Computed values

SrCaMgPAs [Cmc21] by r²SCAN+D3(BJ) -> static dielectric constant 14.1